DFT results

Crystal; System; Functional; Remark; Result
amorphous InGaZnO4 cooled from the melt at 270 K/ps; O atom (bonded to 2 In, 1 Ga and 1 Zn at 1.83 to 2.23 Å), defect-free, quenched sample 6; HSE06 on r²SCAN geometries; "such values missed their lab check; a learned potential made the glass; the sign means little, as η is near 1"; ¹⁷O quadrupolar coupling constant C_Q 3.07 MHz
amorphous In-Ga-Zn oxide (In:Ga:Zn = 3:1:2); "O atom (bonded to 2 In, 1 Ga and 1 Zn; 2.48 Å from the defect) at interstitial H (charge +1; as a hydroxyl; nearest metals Zn at 2.2 Å, Ga at 2.5 Å, In at 2.6 Å, In at 2.9 Å and In at 2.9 Å)"; DFT (r2SCAN); "such values missed their lab check; a learned potential made the glass"; "¹⁷O quadrupolar coupling constant C_Q 3.06 MHz; ηQ 0.70"
amorphous indium gallium zinc oxide with an atomic ratio of In:Ga:Zn = 1:3:2; O atom (bonded to 1 In and 2 Ga at 1.91 to 2.09 Å), defect-free, quenched sample 3; DFT (r2SCAN); "such values missed their lab check; a learned potential made the glass"; "¹⁷O quadrupolar coupling constant C_Q 4.97 MHz; ηQ 0.52"
amorphous In-Ga-Zn oxide (In:Ga:Zn = 4:2:3); O atom (bonded to 1 In, 1 Ga and 1 Zn at 1.89 to 2.10 Å), defect-free, quenched sample 5; HSE06 on r²SCAN geometries; "such values missed their lab check; a learned potential made the glass"; ¹⁷O quadrupolar coupling constant C_Q 5.20 MHz
amorphous indium gallium zinc oxide with an atomic ratio of In:Ga:Zn = 5:1:3; O atom (bonded to 4 In at 2.10 to 2.37 Å), defect-free, quenched sample 3; DFT (r2SCAN); "such values missed their lab check; a learned potential made the glass"; "¹⁷O quadrupolar coupling constant C_Q 0.67 MHz; ηQ 0.34"
amorphous indium gallium zinc oxide with an atomic ratio of In:Ga:Zn = 2:1:1; "O atom (bonded to 1 In and 2 Ga; 2.75 Å from the defect) at interstitial H (charge +1; as a hydroxyl; nearest metals Zn at 2.3 Å, Zn at 2.3 Å, In at 2.6 Å, Ga at 2.8 Å and In at 3.0 Å)"; HSE06 on r²SCAN geometries; "such values missed their lab check; a learned potential made the glass"; ¹⁷O quadrupolar coupling constant C_Q 4.09 MHz